Simulation summary

* 2H-MoTe$_{2}$ (space group P63/mmc) with Ta replacing 3.12% of the Mo atoms (4.1×10²⁰ cm⁻³), bulk layered crystal, periodic array of neutral dopants, at the undoped r2SCAN+rVV10 lattice, no spin-orbit coupling: LAK on r2SCAN+rVV10 geometries (remark: not checked against measurements) energy of the conduction valley at K relative to the band edge (undoped host) 0.171 eV, change on doping in the energy of the conduction valley at K relative to the band edge 0.004 eV, depth of the valence valley at K below the valence band edge (undoped host) 0.025 eV, change on doping in the depth of the valence valley at K below the valence band edge -0.023 eV
* the reaction CHOH* → CH* + OH* on Cu(111): harmonic transition-state theory on optB88-vdW//rev-vdW-DF2 (remark: the same calculation in rev-vdW-DF2 missed its lab check on barriers) log10 of the forward rate constant in s⁻¹ (200 °C) 3.1, log10 of the forward rate constant in s⁻¹ (300 °C) 4.8, log10 of the forward rate constant in s⁻¹ (400 °C) 5.9, log10 of the backward rate constant in s⁻¹ (300 °C, per site at unit coverages) 3.5
* ZrSiO$_{4}$ glass, reaction Zr-O + H2O → Zr-OH + H-O of one molecule with one Zr-O bond, at one 2.23 Å bond picked as typical, with the attacked Zr bonded to 7 O, and the leaving O to 4 Zr at angles of 97°, 109° and 140° to the bond: rev-vdW-DF2 on r2SCAN+rVV10 geometries (remark: barely checked against measurements; a learned potential made the glass; other bonds change too; probably about 0.2 eV too low, to judge by coupled cluster on molecules; the search is unsure in glasses with a metal; includes the molecule's move from another atom, where it may react more easily; the attacked bond doesn't fully break) activation barrier (from the molecule's lowest state beside the bond) 1.65 eV
* oxidative addition reaction Pt(PF$_{3}$)$_{3}$ + SiH$_{4}$ → PtH(SiH$_{3}$)(PF$_{3}$)$_{3}$ in the gas phase: r2SCAN-D4//ωB97X-D3(BJ) (remark: the same calculation in ωB97M-V missed its lab check on transition metals' reaction enthalpies) reaction enthalpy at 298 K -53.8 kJ/mol
* InGaZnO$_{4}$ in a low-density amorphous state at 4.75 g/cm³, O atom (bonded to 3 In and 1 Zn; 2.79 Å from the defect) at interstitial H (charge -1; as H on metal; nearest metals Ga at 1.7 Å, In at 2.0 Å, In at 2.4 Å, In at 3.2 Å and Ga at 3.4 Å): LAK on r2SCAN geometries (remark: such values missed their lab check; a learned potential made the glass; usually not the lowest form at this charge) quadrupole coupling C_Q of ¹⁷O 1.40 MHz
* the gas-phase dissociation BCl2(NMe2) → BCl2 + NMe2: r2SCAN-D4//ωB97X-D3(BJ) (remark: not checked against measurements) bond dissociation energy at 0 K 4.95 eV
* MgCp2 adsorbed on bare bixbyite Y2O3(111), coverage 0.52 per nm², intact: r2SCAN+rVV10 (remark: partly dissociated, with a bond stretched by over 18%) shortest bond from adsorbate C to surface Y 2.88 Å, shortest bond from adsorbate Mg to surface O 1.91 Å, largest change in Mg-C bond length on adsorption 1.659 Å, largest change in C-C bond length on adsorption -0.014 Å
* ligand-dissociation step Ir(cyclo[CCHCHCHCH])* ⟶ Ir* + cyclo[CCHCHCHCH]* at the Ir(111) surface: optB88-vdW//rev-vdW-DF2 (remark: this method puts whole depositions too far uphill) reaction energy (each species adsorbed separately) 0.57 eV